DFT results

When Nb2WCN2 in P-6m2 is calculated with GGA-PBEsol, the volume is 10.6 Å³ per atom.
We ran PET-OMat-S (machine-learned potential) on MgZnSSe in Pmm2 and found that its volume is 23.4 Å³ per atom.